With PBEsol+DMFT, we obtain for Ir3La2Ni in #166 (remark: doubtful: differences from other cells or methods may come from unequal k-meshes, smearings or other settings) a mass enhancement factor of 1.112.

With PBEsol+DMFT, we obtain for the (100) surface of CoCu5Al in I4mm (5.2 Å film) a mass enhancement factor of 3.169.

Calculations on AgAu2Ba4CuO8 in #139 with PBEsol+DMFT yield a mass enhancement factor of 1.015.

With PBEsol+DMFT, we obtain for a (001) slab of Ga2InPd8 in #71 (d_slab = 12.1 Å) (remark: doubtful: differences from other cells or methods may come from unequal k-meshes, smearings or other settings) a mass enhancement factor of 1.022.

Calculations on Co3RhSc2Sn2 in #69 with PBEsol+DMFT (remark: doubtful: the result may owe much to the strain of another method's geometry) yield a mass enhancement factor of 1.663.

With PBEsol+DMFT, we obtain for a (001) slab of CuPd3Zn in #63 (d_slab = 8.1 Å) (remark: doubtful: differences from other cells or methods may come from unequal k-meshes, smearings or other settings) a mass enhancement factor of 1.007.